[rev-vdW-DF2//r2SCAN+rVV10] a-Si₃N₄ slab terminated by NH₂ (4.3 nm⁻²) and NH (4.3 nm⁻²), reaction N-H* + RuO4 → N-RuO3(OH)*, A = 1.16 nm² per cell (remark: r2SCAN+rVV10 missed its lab check on barriers; a lower path may exist; a spin crossing wasn't calculated; an electron probably moves on adsorption; its edge-sharing tetrahedra may be unusually reactive; its electronic state is in doubt; one patch of a glass that a learned potential made; the slab has a lower form): activation barrier (from the adsorbed state) = 1.18 eV
[r2SCAN on r2SCAN+rVV10 geometries] unsupported (110) nanosheet comprising 8 cationic layers of m-ZrO₂ (P21/c), without adsorbed species (remark: not checked against measurements): surface energy (mean of both faces) = 1.49 J/m², energy relative to the bulk monoclinic (P21/c) phase = 448.6 meV per cation, magnitude of the difference between its faces' vacuum levels = 0.00 eV
[ωB97M-V//ωB97X-D3(BJ)] gas-phase ion-pair formation e⁻ + GeMe(NH2) → Ge(NH2)⁺ + CH3⁻ + e⁻ (remark: not checked against measurements): thermochemical threshold energy at 0 K = 9.45 eV
[r2SCAN on r2SCAN+rVV10 geometries] bare Ir(111), Cl atom (in ClSi; bonded to Si) of reacted SiCl2 (split into ClSi (on Ir) and Cl (on Ir)), coverage 0.98 per nm² (remark: other products may be lower): Bader charge of Cl (ground state) = -0.73 e, Bader charge of Cl (with the core hole, counting its charge) = -0.07 e, adsorbate's gain of Bader electrons with the core hole (which overstates the charge transfer) = 0.92
[HSE06 on r2SCAN geometries] InGaZnO₄ quenched into the amorphous state at 270 K ps⁻¹, O atom (bonded to 1 Ga and 2 Zn; 2.83 Å from the defect) at interstitial H (charge -1; as H on metal; nearest metals In at 1.7 Å, Zn at 3.0 Å, Ga at 3.2 Å, Zn at 3.4 Å and Zn at 3.5 Å) (remark: such values missed their lab check; a learned potential made the glass; usually not the lowest form at this charge): quadrupole coupling C_Q of ¹⁷O = 4.90 MHz
[HSE06 ΔSCF on r2SCAN+rVV10 geometries] amorphous SiO2 with 4.1 OH per nm², F atom (bonded to Si of the surface) of reacted WF6 (split into F5W (on O) and F (on Si)), coverage 0.69 per nm² (remark: its lab check passed, but had no case like this; one small patch, and a learned potential made the glass; the surface is metastable, as it has a lower form; other products may be lower): core-level F 1s binding energy (from the vacuum level of the adsorbate-free surface, calibrated to one measured line) = 692.47 eV
[r2SCAN meta-GGA] amorphous indium gallium zinc oxide with an atomic ratio of In:Ga:Zn = 3:1:1, O atom (bonded to 2 In and 2 Ga; 3.61 Å from the defect) at interstitial H (charge +1; as a hydroxyl; nearest metals In at 2.4 Å, In at 2.5 Å, In at 2.6 Å, Ga at 3.1 Å and In at 3.1 Å) (remark: such values missed their lab check; a learned potential made the glass): quadrupole coupling C_Q of ¹⁷O = 4.34 MHz, field-gradient asymmetry η = 0.57
[transition-state theory on optB88-vdW//r2SCAN+rVV10] bare tungsten(110), HfCl4 adsorbed on a full inhibitor layer of pyrrole (bound by pyrrole → C4H4N* + ½ H2; 4.7 per nm²), less one molecule per cell,, A = 1.48 nm² per cell (remark: not checked against measurements; with estimated vibrations): Arrhenius activation energy of molecular desorption (250 °C) = 1.18 eV, log10 of the rate constant of molecular desorption in s⁻¹ (150 °C) = 4.3, log10 of the rate constant of molecular desorption in s⁻¹ (250 °C) = 7.0, log10 of the rate constant of molecular desorption in s⁻¹ (350 °C) = 8.8
[rev-vdW-DF2] atomic C adsorbate on the Si-terminated IrSi(011) slab (axis setting b < a < c): shortest bond from adsorbate C to surface Si = 1.85 Å, shortest bond from adsorbate C to surface Ir = 2.17 Å
[r2SCAN+rVV10] Ge:ZrO₂, tetragonal P42/nmc, 12.5% cation-site substitution, dopants ordered into adjacent cation planes in turn perpendicular to the polar-phase b axis, no applied stress or strain, modeled with a Zr₂₈Ge₄O₆₄ cell: density = 6.091 g/cm³, effective polar phonon frequency = 270 cm-1
[r2SCAN-D4//ωB97X-D3(BJ)] gas-phase dissociative ionization e⁻ + nBuOH → nBu + OH⁺ + 2 e⁻, parent molecule: 1-butanol: thermochemical threshold energy at 0 K = 16.68 eV
[r2SCAN-D4//ωB97X-D3(BJ)] gaseous ZnCpCl, name: chloro(cyclopentadienyl)zinc (remark: not checked against measurements): vertical ionization energy = 8.84 eV, adiabatic ionization energy (the cation is rearranged) = 8.37 eV, adiabatic electron affinity (the anion is rearranged) = 0.78 eV, anion vertical detachment energy (the anion is rearranged) = 2.45 eV
[rev-vdW-DF2//r2SCAN+rVV10] amorphous Al2O3 with 7.2 OH per nm², reaction O-H* + RuCpEt(CO)2 → O-RuEt(CO)2* + CpH (RuCpEt(CO)2 = dicarbonyl(cyclopentadienyl)(ethyl)ruthenium), 1.11 nm² cell (remark: r2SCAN+rVV10 missed its lab check on barriers; a higher saddle may lie on the way; includes a surface proton's move; one patch of a glass that a learned potential made; the slab has a lower form): activation barrier (from the adsorbed state) = 1.33 eV
[r2SCAN+rVV10] one Xe atom on free-standing pristine hexagonal bilayer SiO2, in its physisorption well: distance from the sheet's mid-plane = 4.93 Å, Bader charge of Xe = 0.01 e, shortest distance from the guest Xe to the sheet's O = 3.80 Å, largest displacement of an atom of the sheet = 0.05 Å, net spin moment = 0.00 μB
[r2SCAN meta-GGA] amorphous indium gallium zinc oxide with an atomic ratio of In:Ga:Zn = 1:1:4, Zn atom (bonded to 4 O; 3.70 Å from the defect) at an O vacancy (charge +2; the missing O was bonded to 1 In, 1 Ga and 1 Zn; nearest metals Ga at 1.9 Å, In at 2.1 Å, Zn at 2.3 Å, Zn at 3.2 Å and Zn at 3.3 Å) (remark: such values missed their lab check; a learned potential made the glass; includes a lasting rearrangement of the glass): quadrupole coupling C_Q of ⁶⁷Zn = 23.5 MHz, field-gradient asymmetry η = 0.47
[rev-vdW-DF2//r2SCAN+rVV10] bare Cu(111), bis(cyclopentadienyl)ruthenium adsorbed on a full inhibitor layer of ethanol (bound by EtOH → C2H5O* + ½ H2; 4.7 per nm²), less one molecule per cell,, 1.48 nm² cell (remark: not checked against measurements): molecular adsorption energy (negative if bound) = -0.48 eV
[RPBE] single Ag adatom on the Ta(110) surface, before reaction with the surface (remark: the same calculation in r2SCAN+rVV10 missed its lab check): binding energy against the free atom (positive if bound) = 2.59 eV
[r2SCAN meta-GGA] the Σ75 (7-51)[11-2] symmetric tilt grain boundary in rock-salt MgO (remark: not checked against measurements): grain boundary energy = 2.262 J/m², excess volume per area = 0.46 Å
[rev-vdW-DF2] O in place of one Ru atom 4.6 Å below the Ru(10-10) surface, O relaxes off the site (remark: this method missed its lab check on pure metals): substitution energy (O taken from gaseous H2O minus H2, Ru returned to solid Ru) = 3.71 eV
[r2SCAN meta-GGA] Rh(111) (A1)/RuAl(110) (CsCl prototype) heterojunction, stacking listed from the bottom, 10:5 coincidence supercell, up to 2.5% strain, close-packed rows aligned (remark: this method missed its lab check; an idealized interface; it has moments that may be an artifact): work of adhesion (between the lower Rh and the upper RuAl) = 4.46 J/m²
[r2SCAN meta-GGA] amorphous indium gallium zinc oxide with an atomic ratio of In:Ga:Zn = 1:2:1, O atom (bonded to 1 In and 2 Ga; 2.56 Å from the defect) at an O vacancy (charge +2; the missing O was bonded to 3 Ga; nearest metals Ga at 2.5 Å, Ga at 2.6 Å, Ga at 2.8 Å, Zn at 3.5 Å and Ga at 3.6 Å) (remark: such values missed their lab check; a learned potential made the glass; includes a lasting rearrangement of the glass): quadrupole coupling C_Q of ¹⁷O = 5.26 MHz, field-gradient asymmetry η = 0.81
[unimolecular rate theory on PBE0-D3(BJ)] gaseous NbBr3, N₂ bath gas at 100 Pa, reactant at 10 Pa (remark: the same calculation in ωB97M-V missed its lab check on main-group rates): log10 of an upper bound on the total one-step unimolecular decomposition rate in s⁻¹ (100 °C) = -35.1, log10 of an upper bound on the total one-step unimolecular decomposition rate in s⁻¹ (200 °C) = -25.0, log10 of an upper bound on the total one-step unimolecular decomposition rate in s⁻¹ (300 °C) = -18.6, log10 of an upper bound on the total one-step unimolecular decomposition rate in s⁻¹ (400 °C) = -14.1
[RPBE ΔSCF on r2SCAN+rVV10 geometries] clean C54-TiSi₂(001), C atom (bonded to 3 H and S) of intact adsorbed MeSH, adsorbed at a surface density of 0.64 × 10¹⁴ per cm² (remark: not checked against measurements; the thin slab distorts; the surface is metastable, as it has a lower form): core-level C 1s binding-energy shift (relative to C bonded to 3 H and S in gaseous MeSH, after adding the adsorbate-free surface's work function) = -2.28 eV
[optB88-vdW//rev-vdW-DF2] Ta(C₂H₄)I₄ adspecies on the Al termination of Al₃Ta(110) (remark: the same calculation in rev-vdW-DF2 missed its lab check): formation energy (against Ta(s), CH4(g), HI(g) and H2(g)) = -3.39 eV
[rev-vdW-DF2] the reaction CH3CC* + O* → CH2CC* + OH* on Mo(110) (remark: this method missed its lab check): activation barrier from the separately adsorbed reactants = 1.72 eV
[harmonic transition-state theory on RPBE//rev-vdW-DF2] surface reaction CH₂CHCH(ads) + O(ads) → CHCHCH(ads) + OH(ads) on Ni(111): log10 of the forward rate constant in s⁻¹ (200 °C, per site at unit coverages) = 1.2, log10 of the forward rate constant in s⁻¹ (300 °C, per site at unit coverages) = 3.3, log10 of the forward rate constant in s⁻¹ (400 °C, per site at unit coverages) = 4.8, log10 of the backward rate constant in s⁻¹ (300 °C, per site at unit coverages) = 4.0
[HSE06 on r2SCAN geometries] amorphous Ga₂O₃, O atom (bonded to 3 Ga at 1.84 to 2.02 Å), defect-free, melt-quenched sample 3 (remark: such values missed their lab check; a learned potential made the glass): quadrupole coupling C_Q of ¹⁷O = 4.95 MHz
[ωB97M-V//ωB97X-D3(BJ)] the gas-phase dissociative ionization e⁻ + AuBr2 → AuBr⁺ + Br + 2 e⁻ (remark: not checked against measurements): thermochemical threshold energy at 0 K = 11.60 eV
[B2GP-PLYP-D3(BJ)//ωB97X-D3(BJ)] the gas-phase ion-pair formation e⁻ + C2F3Br → CFBrCF⁺ (rearranged) + F⁻ + e⁻, parent molecule: bromotrifluoroethylene (remark: not checked against measurements; a ground state's spin is unsure): thermochemical threshold energy at 0 K = 11.48 eV
[DFT (PBEsol)] 5-atom Co cluster on clean Si(100), p(2×2) asymmetric-dimer reconstruction, before reaction with the surface (remark: the same calculation in r2SCAN+rVV10 missed its lab check; an atom lies within the surface; rests on an intact structure that is metastable against reacting with the surface; its magnetic state differs between methods; the flat form isn't level): energy of the heaped or upright form less the flat-lying form = -0.10 eV
[HSE06 + Boltzmann transport with a constant relaxation time] calcium gallium germanide CaGaGe (space group P6₃/mmc), r2SCAN lattice parameters and atomic positions (remark: the same calculation in r2SCAN missed its lab check on Hall coefficients for a constant mean free path; the mean Hall coefficient's sign depends on the scattering that is assumed; so anisotropic that a polycrystal's value can lie far from the mean): ordinary weak-field Hall coefficient at 295 K (negative if electron-like) (field along a) = 2.00 ×10⁻¹⁰ m³/C, ordinary weak-field Hall coefficient at 295 K (negative if electron-like) (field along c) = 19.6 ×10⁻¹⁰ m³/C, ordinary weak-field Hall coefficient at 295 K (negative if electron-like) (averaged over directions) = 7.88 ×10⁻¹⁰ m³/C
[r2SCAN meta-GGA] diamond-cubic Ge (space group Fd-3m), Cl on Ge's site (remark: this charge state isn't settled): Bader charge of the Cl atom (defect charge -2) = -0.66 e